{"compound": "an adlayer of TiCp on Si-terminated C49-TiSi2(021) (axes a < c < b)", "system": "1.9 nm² cell", "method": "RPBE//rev-vdW-DF2", "remark": "not checked against measurements", "average formation energy per adsorbate at a coverage of 0.5 nm⁻², relative to bulk Ti and gas-phase CH4 and H2 [eV]": 4.14, "average formation energy per adsorbate at a coverage of 1.1 nm⁻², relative to bulk Ti and gas-phase CH4 and H2 [eV]": 4.17, "average formation energy per adsorbate at a coverage of 1.6 nm⁻², relative to bulk Ti and gas-phase CH4 and H2 [eV]": 4.19, "average formation energy per adsorbate at a coverage of 2.1 nm⁻², relative to bulk Ti and gas-phase CH4 and H2 [eV]": 4.40, "average formation energy per adsorbate at a coverage of 2.6 nm⁻², relative to bulk Ti and gas-phase CH4 and H2 [eV]": 4.69, "average formation energy per adsorbate at a coverage of 3.2 nm⁻², relative to bulk Ti and gas-phase CH4 and H2 [eV]": 4.93}
{"compound": "adlayer of Cp on Si-terminated TiSi(210) (axes b < c < a)", "system": "lateral cell area: 0.97 nm²", "method": "r²SCAN+rVV10//rev-vdW-DF2", "remark": "not checked against measurements; a forced packing, past saturation", "E_f per adsorbate at 5.1 nm⁻² (average, referenced to CH4(g) and H2(g)) [eV]": 6.72}
{"compound": "an adlayer of atomic Si on Si-terminated ZrSi2(021) (axes c < a < b)", "system": "0.92 nm² cell", "method": "RPBE//rev-vdW-DF2", "remark": "not checked against measurements", "E_f per adsorbate at 1.1 nm⁻² (average, referenced to SiH4(g) and H2(g)) [eV]": -0.23, "E_f per adsorbate at 6.6 nm⁻² (average, referenced to SiH4(g) and H2(g)) [eV]": -0.17, "E_f per adsorbate at 10.9 nm⁻² (average, referenced to SiH4(g) and H2(g)) [eV]": -0.02, "E_f per adsorbate at 15.3 nm⁻² (average, referenced to SiH4(g) and H2(g)) [eV]": 0.05, "E_f per adsorbate at 16.4 nm⁻² (average, referenced to SiH4(g) and H2(g)) [eV]": 0.04, "E_f per adsorbate at 17.5 nm⁻² (average, referenced to SiH4(g) and H2(g)) [eV]": 0.17}
{"compound": "an adlayer of atomic Al on Ir(100)", "system": "1.19 nm² cell", "method": "RPBE//rev-vdW-DF2", "remark": "not checked against measurements", "mean formation energy per adsorbate at 0.8 per nm², against Al(s) [eV]": -1.83, "mean formation energy per adsorbate at 3.4 per nm², against Al(s) [eV]": -1.76, "mean formation energy per adsorbate at 5.0 per nm², against Al(s) [eV]": -1.74, "mean formation energy per adsorbate at 6.7 per nm², against Al(s) [eV]": -1.72, "mean formation energy per adsorbate at 8.4 per nm², against Al(s) [eV]": -1.58, "mean formation energy per adsorbate at 10.1 per nm², against Al(s) [eV]": -1.46}
{"compound": "CH3O-covered Mo/Si-terminated tetragonal MoSi2(110)", "system": "lateral cell area: 1.25 nm²", "method": "optB88-vdW//rev-vdW-DF2", "remark": "not checked against measurements; the surface itself rearranges; at best metastable in rev-vdW-DF2; may be far too high, as forms that rebuild the surface were set aside", "ΔEf per adsorbate at θ = 11.2 nm⁻² (ref. CH4(g), H2O(g), H2(g)) [eV]": 0.64, "ΔEf per adsorbate at θ = 12.8 nm⁻² (ref. CH4(g), H2O(g), H2(g)) [eV]": 1.26}
{"compound": "atomic nitrogen overlayer on the Ni/Si-terminated (010) surface of NiSi (b < a < c setting)", "system": "lateral cell area: 1.16 nm²", "method": "optB88-vdW//rev-vdW-DF2", "remark": "not checked against measurements; the surface itself rearranges; the program warned about an electronic state", "average formation energy per adsorbed species at 15.6 per square nanometre, relative to N2 in the gas phase [eV]": -0.35}
{"compound": "cyclopentadienyl adlayer on Si-terminated CoSi2(111)", "system": "lateral cell area: 1.49 nm²", "method": "rev-vdW-DF2", "remark": "not checked against measurements", "E_f per adsorbate at 0.7 nm⁻² (average, referenced to CH4(g) and H2(g)) [eV]": 5.36, "E_f per adsorbate at 1.3 nm⁻² (average, referenced to CH4(g) and H2(g)) [eV]": 5.42, "E_f per adsorbate at 2.0 nm⁻² (average, referenced to CH4(g) and H2(g)) [eV]": 5.44, "E_f per adsorbate at 2.7 nm⁻² (average, referenced to CH4(g) and H2(g)) [eV]": 5.50, "E_f per adsorbate at 4.0 nm⁻² (average, referenced to CH4(g) and H2(g)) [eV]": 5.78, "E_f per adsorbate at 4.7 nm⁻² (average, referenced to CH4(g) and H2(g)) [eV]": 5.89}
{"compound": "adsorbed layer of C atoms on Ru(10-11)", "system": "lateral cell area: 0.93 nm²", "method": "r²SCAN+rVV10//rev-vdW-DF2", "E_f per adsorbate at 1.1 nm⁻² (average, referenced to CH4(g) and H2(g)) [eV]": 0.51, "E_f per adsorbate at 4.3 nm⁻² (average, referenced to CH4(g) and H2(g)) [eV]": 0.79, "E_f per adsorbate at 5.4 nm⁻² (average, referenced to CH4(g) and H2(g)) [eV]": 0.96, "E_f per adsorbate at 7.6 nm⁻² (average, referenced to CH4(g) and H2(g)) [eV]": 1.29}
{"compound": "an adlayer of atomic C on Si-terminated Mo5Si3(110)", "system": "1.01 nm² cell", "method": "rev-vdW-DF2", "remark": "not checked against measurements; the surface itself rearranges; lies above a mixture of thinner and denser layers in rev-vdW-DF2", "E_f per adsorbate at 6.0 nm⁻² (average, referenced to CH4(g) and H2(g)) [eV]": 2.30}
{"compound": "an adlayer of C2H5 on Co(0001)", "system": "0.85 nm² cell", "method": "rev-vdW-DF2", "remark": "not checked against measurements; a forced packing, past saturation", "E_f per adsorbate at 10.6 nm⁻² (average, referenced to CH4(g) and H2(g)) [eV]": 2.22}
{"compound": "(100) facet of CoSi, Co/Si-terminated, with adsorbed SiH3", "system": "lateral cell area: 1.17 nm²", "method": "rev-vdW-DF2", "remark": "not checked against measurements", "E_f per adsorbate at 0.9 nm⁻² (average, referenced to SiH4(g) and H2(g)) [eV]": -1.21, "E_f per adsorbate at 1.7 nm⁻² (average, referenced to SiH4(g) and H2(g)) [eV]": -1.25, "E_f per adsorbate at 3.4 nm⁻² (average, referenced to SiH4(g) and H2(g)) [eV]": -1.26, "E_f per adsorbate at 4.3 nm⁻² (average, referenced to SiH4(g) and H2(g)) [eV]": -1.24, "E_f per adsorbate at 5.1 nm⁻² (average, referenced to SiH4(g) and H2(g)) [eV]": -1.22, "E_f per adsorbate at 6.0 nm⁻² (average, referenced to SiH4(g) and H2(g)) [eV]": -1.01}
{"compound": "adlayer of (CH3)3CN on the Si termination of Mo3Si(110)", "system": "lateral cell area: 2.03 nm²", "method": "RPBE//rev-vdW-DF2", "remark": "not checked against measurements", "ΔEf per adsorbate at θ = 3.4 nm⁻² (ref. CH4(g), NH3(g), H2(g)) [eV]": 4.29, "ΔEf per adsorbate at θ = 3.9 nm⁻² (ref. CH4(g), NH3(g), H2(g)) [eV]": 4.69}
{"compound": "OH adsorbed on Al-terminated γ-TiAl(110)", "system": "lateral cell area: 1.37 nm²", "method": "r²SCAN+rVV10//rev-vdW-DF2", "remark": "not checked against measurements; the surface itself rearranges; the slab's lower magnetic state isn't used", "E_f per adsorbate at 15.3 nm⁻² (average, referenced to H2O(g) and H2(g)) [eV]": -1.57, "E_f per adsorbate at 17.5 nm⁻² (average, referenced to H2O(g) and H2(g)) [eV]": -1.52, "E_f per adsorbate at 18.3 nm⁻² (average, referenced to H2O(g) and H2(g)) [eV]": -1.45}
{"compound": "OH/Rh(211)", "system": "lateral cell area: 1.07 nm²", "method": "optB88-vdW//rev-vdW-DF2", "E_f per adsorbate at 0.9 nm⁻² (average, referenced to H2O(g) and H2(g)) [eV]": -0.62, "E_f per adsorbate at 3.7 nm⁻² (average, referenced to H2O(g) and H2(g)) [eV]": -0.49, "E_f per adsorbate at 5.6 nm⁻² (average, referenced to H2O(g) and H2(g)) [eV]": -0.36, "E_f per adsorbate at 7.5 nm⁻² (average, referenced to H2O(g) and H2(g)) [eV]": -0.32, "E_f per adsorbate at 11.2 nm⁻² (average, referenced to H2O(g) and H2(g)) [eV]": -0.25, "E_f per adsorbate at 15.0 nm⁻² (average, referenced to H2O(g) and H2(g)) [eV]": -0.08}
{"compound": "an adlayer of CH3CH(CH2)CH3 on Al-terminated RuAl(100)", "system": "1.07 nm² cell", "method": "optB88-vdW//rev-vdW-DF2", "remark": "not checked against measurements; at best metastable in rev-vdW-DF2; a forced packing, past saturation", "E_f per adsorbate at 7.4 nm⁻² (average, referenced to CH4(g) and H2(g)) [eV]": 3.78}
{"compound": "adlayer of Me-amd on Ru/Si-terminated CsCl-type RuSi(110)", "system": "0.97 nm² cell, Me-amd: N,N'-dimethylacetamidinate", "method": "rev-vdW-DF2", "remark": "not checked against measurements; the surface itself rearranges; at best metastable in rev-vdW-DF2; a forced packing, past saturation", "ΔEf per adsorbate at θ = 5.1 nm⁻² (ref. CH4(g), NH3(g), H2(g)) [eV]": 5.17}
{"compound": "HCOO/Ni(111)", "system": "lateral cell area: 0.85 nm²", "method": "rev-vdW-DF2", "remark": "not checked against measurements", "ΔEf per adsorbate at θ = 8.3 nm⁻² (ref. H2O(g), CH4(g), H2(g)) [eV]": 1.39, "ΔEf per adsorbate at θ = 9.4 nm⁻² (ref. H2O(g), CH4(g), H2(g)) [eV]": 1.59}
{"compound": "SiH/Mo(321)", "system": "lateral cell area: 1.11 nm²", "method": "RPBE//rev-vdW-DF2", "E_f per adsorbate at 0.9 nm⁻² (average, referenced to SiH4(g) and H2(g)) [eV]": -1.49, "E_f per adsorbate at 3.6 nm⁻² (average, referenced to SiH4(g) and H2(g)) [eV]": -1.46, "E_f per adsorbate at 5.4 nm⁻² (average, referenced to SiH4(g) and H2(g)) [eV]": -1.35, "E_f per adsorbate at 7.2 nm⁻² (average, referenced to SiH4(g) and H2(g)) [eV]": -1.25, "E_f per adsorbate at 9.0 nm⁻² (average, referenced to SiH4(g) and H2(g)) [eV]": -1.16, "E_f per adsorbate at 10.8 nm⁻² (average, referenced to SiH4(g) and H2(g)) [eV]": -1.12}
{"compound": "an adlayer of atomic O on Si-terminated tetragonal WSi2(112)", "system": "1.24 nm² cell", "method": "optB88-vdW//rev-vdW-DF2", "remark": "not checked against measurements", "average formation energy per adsorbed species at 0.8 per square nanometre, relative to O2 in the gas phase [eV]": -3.46}
{"compound": "an adlayer of TiCp on N/Ti-terminated TiN(100)", "system": "1.34 nm² cell", "method": "rev-vdW-DF2", "remark": "not checked against measurements; at best metastable in rev-vdW-DF2", "average formation energy per adsorbate at a coverage of 3.0 nm⁻², relative to bulk Ti and gas-phase CH4 and H2 [eV]": 4.41, "average formation energy per adsorbate at a coverage of 4.5 nm⁻², relative to bulk Ti and gas-phase CH4 and H2 [eV]": 4.68}
{"compound": "adlayer of IrCp on Al/Ir-terminated IrAl(110)", "system": "lateral cell area: 1.79 nm²", "method": "optB88-vdW//rev-vdW-DF2", "remark": "not checked against measurements", "average formation energy per adsorbate at a coverage of 0.6 nm⁻², relative to bulk Ir and gas-phase CH4 and H2 [eV]": 5.29, "average formation energy per adsorbate at a coverage of 1.1 nm⁻², relative to bulk Ir and gas-phase CH4 and H2 [eV]": 5.43, "average formation energy per adsorbate at a coverage of 1.7 nm⁻², relative to bulk Ir and gas-phase CH4 and H2 [eV]": 5.46, "average formation energy per adsorbate at a coverage of 2.2 nm⁻², relative to bulk Ir and gas-phase CH4 and H2 [eV]": 5.48, "average formation energy per adsorbate at a coverage of 2.8 nm⁻², relative to bulk Ir and gas-phase CH4 and H2 [eV]": 5.47, "average formation energy per adsorbate at a coverage of 3.4 nm⁻², relative to bulk Ir and gas-phase CH4 and H2 [eV]": 5.52}
{"compound": "atomic iodine on the Si-terminated (011) face of RhSi with the MnP structure (lattice axes b < a < c)", "system": "lateral cell area: 1.58 nm²", "method": "optB88-vdW//rev-vdW-DF2", "remark": "not checked against measurements; lies above a mixture of thinner and denser layers in rev-vdW-DF2", "average formation energy per adsorbed species at 8.2 per square nanometre, relative to I2 in the gas phase [eV]": -1.19, "average formation energy per adsorbed species at 8.8 per square nanometre, relative to I2 in the gas phase [eV]": -1.11}
{"compound": "an adlayer of EtCp on Al/Co-terminated CoAl(110)", "system": "1.6 nm² cell", "method": "optB88-vdW//rev-vdW-DF2", "remark": "not checked against measurements", "E_f per adsorbate at 0.6 nm⁻² (average, referenced to CH4(g) and H2(g)) [eV]": 5.66, "E_f per adsorbate at 1.3 nm⁻² (average, referenced to CH4(g) and H2(g)) [eV]": 5.67, "E_f per adsorbate at 1.9 nm⁻² (average, referenced to CH4(g) and H2(g)) [eV]": 5.67, "E_f per adsorbate at 2.5 nm⁻² (average, referenced to CH4(g) and H2(g)) [eV]": 5.74, "E_f per adsorbate at 4.4 nm⁻² (average, referenced to CH4(g) and H2(g)) [eV]": 6.27}
{"compound": "F-adsorbed PtSi(011) (Si termination, axis order b < a < c)", "system": "lateral cell area: 1.58 nm²", "method": "rev-vdW-DF2", "remark": "not checked against measurements; lies above a mixture of thinner and denser layers in rev-vdW-DF2; may be far too high, as forms that rebuild the surface were set aside", "average formation energy per adsorbed species at 5.7 per square nanometre, relative to F2 in the gas phase [eV]": -4.37}
{"compound": "adlayer of WCp on W(110)", "system": "lateral cell area: 1.78 nm²", "method": "r²SCAN+rVV10//rev-vdW-DF2", "remark": "not checked against measurements", "average formation energy per adsorbate at a coverage of 0.6 nm⁻², relative to bulk W and gas-phase CH4 and H2 [eV]": 5.39, "average formation energy per adsorbate at a coverage of 1.7 nm⁻², relative to bulk W and gas-phase CH4 and H2 [eV]": 4.87, "average formation energy per adsorbate at a coverage of 2.2 nm⁻², relative to bulk W and gas-phase CH4 and H2 [eV]": 4.97, "average formation energy per adsorbate at a coverage of 2.8 nm⁻², relative to bulk W and gas-phase CH4 and H2 [eV]": 5.02, "average formation energy per adsorbate at a coverage of 3.4 nm⁻², relative to bulk W and gas-phase CH4 and H2 [eV]": 5.04, "average formation energy per adsorbate at a coverage of 3.9 nm⁻², relative to bulk W and gas-phase CH4 and H2 [eV]": 5.25}
{"compound": "adlayer of TaCp on Si-terminated TaSi2(10-12)", "system": "lateral cell area: 1.53 nm²", "method": "rev-vdW-DF2", "remark": "not checked against measurements; the surface itself rearranges", "average formation energy per adsorbate at a coverage of 2.0 nm⁻², relative to bulk Ta and gas-phase CH4 and H2 [eV]": 3.71, "average formation energy per adsorbate at a coverage of 2.6 nm⁻², relative to bulk Ta and gas-phase CH4 and H2 [eV]": 3.87, "average formation energy per adsorbate at a coverage of 3.3 nm⁻², relative to bulk Ta and gas-phase CH4 and H2 [eV]": 4.10, "average formation energy per adsorbate at a coverage of 3.9 nm⁻², relative to bulk Ta and gas-phase CH4 and H2 [eV]": 4.35}
{"compound": "surface-bound SiH on the Ni-terminated (100) plane of delta-phase Ni2Si (unit-cell axes b < a < c)", "system": "lateral cell area: 1.05 nm²", "method": "optB88-vdW//rev-vdW-DF2", "remark": "not checked against measurements; the surface itself rearranges", "E_f per adsorbate at 13.4 nm⁻² (average, referenced to SiH4(g) and H2(g)) [eV]": -0.44, "E_f per adsorbate at 15.3 nm⁻² (average, referenced to SiH4(g) and H2(g)) [eV]": -0.22}
{"compound": "(0001) facet of Ti5Si3, Si/Ti-terminated, with adsorbed CHC", "system": "lateral cell area: 1.44 nm²", "method": "optB88-vdW//rev-vdW-DF2", "remark": "not checked against measurements; its magnetic state may differ from rev-vdW-DF2's; the program warned about an electronic state", "E_f per adsorbate at 0.7 nm⁻² (average, referenced to CH4(g) and H2(g)) [eV]": 0.92, "E_f per adsorbate at 2.8 nm⁻² (average, referenced to CH4(g) and H2(g)) [eV]": 1.48, "E_f per adsorbate at 3.5 nm⁻² (average, referenced to CH4(g) and H2(g)) [eV]": 1.82, "E_f per adsorbate at 5.6 nm⁻² (average, referenced to CH4(g) and H2(g)) [eV]": 2.38, "E_f per adsorbate at 6.9 nm⁻² (average, referenced to CH4(g) and H2(g)) [eV]": 2.70}
{"compound": "(110) facet of NiAl, Al/Ni-terminated, with adsorbed N(CH3)2", "system": "lateral cell area: 0.94 nm²", "method": "rev-vdW-DF2", "remark": "not checked against measurements; a forced packing, past saturation; may be far too high, as forms that rebuild the surface were set aside", "ΔEf per adsorbate at θ = 8.5 nm⁻² (ref. CH4(g), NH3(g), H2(g)) [eV]": 3.47}
{"compound": "an adlayer of CH3C on Al-terminated Al3Ta(110)", "system": "1.4 nm² cell", "method": "optB88-vdW//rev-vdW-DF2", "remark": "not checked against measurements; the surface itself rearranges; lies above a mixture of thinner and denser layers in rev-vdW-DF2", "E_f per adsorbate at 8.6 nm⁻² (average, referenced to CH4(g) and H2(g)) [eV]": 2.50}
{"compound": "Al3Ti(110)-Al surface carrying an atomic Br adlayer", "system": "lateral cell area: 1.4 nm²", "method": "optB88-vdW//rev-vdW-DF2", "remark": "not checked against measurements; the surface itself rearranges", "average formation energy per adsorbed species at 7.1 per square nanometre, relative to Br2 in the gas phase [eV]": -1.95}
{"compound": "an adlayer of atomic N on Pt(111)", "system": "1.29 nm² cell", "method": "r²SCAN+rVV10//rev-vdW-DF2", "average formation energy per adsorbed species at 11.7 per square nanometre, relative to N2 in the gas phase [eV]": 1.09, "average formation energy per adsorbed species at 14.8 per square nanometre, relative to N2 in the gas phase [eV]": 1.32}